DFT results

We ran r2SCAN on HSE06 geometries on Mn on Ga's site next to S on N's site in wurtzite GaN (P63mc) (charge +1, spin 2, about Cs symmetry, nucleus: Mn with 3 N at 1.90 to 1.97 Å and 1 S at 2.34 Å, part of the defect and with the most spin) (remark: transition-metal guests' couplings missed their lab check; the orbital term is left out, and may be large) and found that its ⁵⁵Mn isotropic hyperfine coupling constant is -22.5 MHz and its ⁵⁵Mn anisotropic hyperfine coupling b (A∥ = a + 2b) is 18.5 MHz.